formula  symmetry  method  remark  highest Γ-point phonon frequency [cm-1]
ordered AuMg₀.₅Zn₀.₅  #123  SevenNet-l3i5 (machine-learned potential)  without LO-TO splitting  233